Calculated properties

Q: What does CCSD(T)//ωB97X-D3(BJ) give for the gas-phase ion-pair formation e⁻ + NiCl2(NCMe) → NiCl(NCMe)⁺ + Cl⁻ + e⁻ (NCMe: acetonitrile) (remark: not checked against measurements)?
A: The thermochemical threshold energy at 0 K is 7.23 eV.

Task: estimate the r2SCAN ΔSCF on HSE06 geometries result for an O atom (bonded to 3 Al at 1.75 to 2.00 Å; 2.4 Å from the defect's centre; 3.0 Å into the amorphous Al2O3 from the interface) at an O vacancy with added 2 H (charge +4; 1.4 Å into the amorphous Al2O3 from the interface) in a stack of all-amorphous Al2O3-on-SiO2 stack (remark: atoms' shifts narrowly missed their lab check; one small model of the interface; includes a wider rearrangement of the stack; an unsure alignment; the passivant doesn't stay bonded at the defect).
Answer: core-level O 1s binding-energy shift (relative to the same atom without the defect) 2.19 eV

Task: estimate the RPBE//rev-vdW-DF2 result for Si3H8(ads) → SiH3SiHSiH3(ads) + H(ads) on Mo3Si(110) (Si termination, Si precoverage 8.9 nm⁻²) (1.35 nm² cell) (remark: the barrier may be too low, as DFT didn't follow the whole path).
Answer: reverse activation barrier from the separately adsorbed products 1.73 eV and energy of the transition state relative to the gas-phase reactant 0.99 eV

Q: What does HSE06 on r2SCAN geometries give for an O atom (of a hydroxyl; neighbours Ga at 1.90 Å (which has 4 O), Ga at 2.04 Å (5 O); H at 0.982 Å; 0.98 Å from the defect) at interstitial H (charge +1; as a hydroxyl; nearest metals Ga at 2.3 Å, Ga at 2.4 Å, Ga at 2.6 Å, Zn at 2.6 Å and Ga at 3.1 Å) in amorphous Ga-Zn-O with Ga:Zn = 5:1 (remark: such values missed their lab check; a learned potential made the glass)?
A: The quadrupole coupling C_Q of ¹⁷O is 6.08 MHz and the field-gradient asymmetry η is 0.72.

Q: What does RPBE at r2SCAN's lattice give for N on O's site next to Zn on Cu's site in Cu2O (Pn-3m) (charge 0, C3v symmetry, local vibrational mode: the highest of 2, mainly a stretch of Zn-N) (remark: its lab check passed, but had no case like this)?
A: The harmonic wavenumber is 697 cm-1.

Q: What does HSEsol give for a pair made of a tin dopant on a hafnium site and a lutetium dopant on a hafnium site in baddeleyite-type HfO2 (in its lowest form at each charge) (remark: not checked against measurements)?
A: The relaxation volume (charge -1, Fermi level at the valence band top) is 6.9 Å³, the relaxation volume (charge -1, Fermi level at the conduction band bottom) is 5.1 Å³, the slope of the formation energy with tensile biaxial strain in the (001) plane (charge -1, Fermi level at the valence band top) is -83 meV/% and the slope of the formation energy with tensile strain under uniaxial stress along [100] (charge -1, Fermi level at the valence band top) is -79 meV/%.

Q: What does rev-vdW-DF2 give for Ti_3/β-Si3N4(0001) (bare surface) (lowest form found, including any reaction with the surface) (remark: the same calculation in r2SCAN+rVV10 missed its lab check; may include a change of the surface itself; it reacts with the surface, and a lower structure may well be missing; the surface is metastable, as it has a lower form)?
A: The binding energy per atom against isolated adatoms (positive if bound) is -0.49 eV, the energy per atom relative to the bulk metal is -1.91 eV and the binding energy per atom against free atoms (positive if bound) is 7.29 eV.

Task: estimate the ωB97X-D3(BJ) result for the homogeneous gas-phase protolytic reaction between Mo(OH)2Cl2 and H2O producing Mo(OH)3Cl and HCl.
Answer: reaction entropy at 298 K and 1 bar -16.8 J/(mol K) and zero-point contribution to the reaction enthalpy -6.2 kJ/mol

Task: estimate the HSE result for a Si dangling bond (backed by one Ge, one O and one Si) with added O near the interface of HfO2/SiO2 on Si0.5Ge0.5(001) strained to Si (0.6 Å into the Si0.5Ge0.5 from interface 1, the upper (001) face of Si0.5Ge0.5 against SiO2) (remark: one site in one model; the site was built around H, so may be tight; a lower structure may be missing; the passivant also bonds to other atoms; not checked against measurements).
Answer: binding energy (positive if bound) relative to a free O atom (charge -1 before and after) 8.14 eV, binding energy (positive if bound) relative to a free O atom (Fermi level at the VBM of Si0.5Ge0.5) 7.32 eV, binding energy (positive if bound) relative to a free O atom (Fermi level at mid-gap of Si0.5Ge0.5) 7.68 eV and binding energy (positive if bound) relative to a free O atom (Fermi level at the CBM of Si0.5Ge0.5) 8.05 eV

Q: What does r2SCAN+rVV10 on rescaled PBEsol geometries give for a kink in the close-packed steps (A and B in turn) on the (0001) surface of Co (P63/mmc) (unreconstructed, from the vicinal (-1 3 -2 18) surface with kinks 6.1 Å apart and terraces 7.7 Å wide, mean of the A and B steps) (remark: this method missed its lab check)?
A: The kink formation energy is 160 meV, the mean distance between thermal kinks (estimated at 25 °C for independent kinks) is 62 nm, the mean distance between thermal kinks (estimated at 200 °C for independent kinks) is 6.4 nm and the mean distance between thermal kinks (estimated at 400 °C for independent kinks) is 2.2 nm.

Q: What does RPBE give for a single Au atom adsorbed on the Ta(110) surface at a biaxial tensile strain of 3% (remark: the same calculation in r2SCAN+rVV10 missed its lab check on metal adatoms)?
A: The adsorption energy from the free atom (negative if bound) is -3.679 eV.

Task: estimate the HSE06 ΔSCF result for an N atom (bonded to 1 H at 1.01 Å and 2 Si at 1.68 to 1.72 Å; 1.5 Å from the defect's centre; 4.8 Å into the amorphous Si3N4 from the interface at the Ga face (0001) of GaN) at an N vacancy (charge +3; 3.7 Å into the amorphous Si3N4 from the interface at the Ga face (0001) of GaN) in a stack of Si3N4/GaN (polar faces) (remark: atoms' shifts narrowly missed their lab check; one small model of the interface; includes a wider rearrangement of the stack; a bond of the stack has broken; a lower structure may be missing).
Answer: core-level N 1s binding-energy shift (relative to the same atom without the defect) 1.71 eV